First-principles data

We ran PET-OMat-S (machine-learned potential) on YHfZr₂ [Pmm2, #25] and found that its volume is 24.9 Å³ per atom. When In₄CN₃ [Pm-3m, #221] is calculated with PET-OMat-S (machine-learned potential), the volume is 13.3 Å³ per atom.